PtAgCuAl in Pmmm, #47 (+2% biaxial strain in the (001) plane, other dimensions held) was studied in EAM (force field) (remark: doubtful: it relaxed to a cell whose proportions differ from the given one's by over 8%), where its elastic strain energy equals 9.604 meV per atom and its average in-plane stress (σ<sub>xx</sub> + σ<sub>yy</sub>)/2 (tensile > 0) equals 4.906 GPa.

ordered SnS<sub>1.25</sub>Se<sub>0.75</sub> in P3m1, #156 (-4.5% biaxial strain in the (0001) plane, other dimensions held) was studied in LDA, where its elastic strain energy equals 52.12 meV per atom and its average in-plane stress (σ<sub>xx</sub> + σ<sub>yy</sub>)/2 (tensile > 0) equals -8.945 GPa.

InScO<sub>3</sub> in P6<sub>3</sub>/mmc, #194 (+1% biaxial strain in the (0001) plane, other dimensions held) was studied in MACE-MPA-0 (machine-learned potential), where its elastic strain energy equals 2.980 meV per atom and its average in-plane stress (σ<sub>xx</sub> + σ<sub>yy</sub>)/2 (tensile > 0) equals 3.533 GPa.

Within SevenNet-l3i5 (machine-learned potential), a freestanding sheet of TaRe<sub>2</sub>S<sub>5</sub>Se (+2.4% uniaxial strain in its plane, at right angles to a shortest lattice vector, other dimensions held) is found to have an elastic strain energy of 5.009 meV per atom and a uniaxial stress (tension positive) of 2.177 N/m.

pyrite-type SnO2 in Pa-3 (+2% biaxial strain in the (111) plane) was studied in CHGNet 0.3.0 (machine-learned potential), where its elastic strain energy equals 7.470 meV per atom and its average in-plane stress (σ<sub>xx</sub> + σ<sub>yy</sub>)/2 (tensile > 0) equals 5.059 GPa.

Sb<sub>2</sub>Te<sub>3</sub> (antimony tritelluride) in R-3m, #166 (+4.5% uniaxial strain along [11-20], other dimensions held) was studied in PET-OMat-S+D3(BJ) (machine-learned potential), where its elastic strain energy equals 10.58 meV per atom and its uniaxial stress (+ tensile, − compressive) equals 2.336 GPa.

anatase titania in I4<sub>1</sub>/amd, #141 (+2.4% biaxial strain in the (001) plane, other dimensions held) was studied in Buckingham (force field), where its elastic strain energy equals 19.54 meV per atom and its average in-plane stress (σ<sub>xx</sub> + σ<sub>yy</sub>)/2 (tensile > 0) equals 10.66 GPa.

Within GFN1-xTB (tight binding), ordered W<sub>0.5</sub>Mo<sub>0.5</sub>Se<sub>2</sub> in Pmma, #51 (-1% biaxial strain in the (100) plane) is found to have an elastic strain energy of 2.109 meV per atom and an average in-plane stress (σ<sub>xx</sub> + σ<sub>yy</sub>)/2 (tensile > 0) of -1.795 GPa.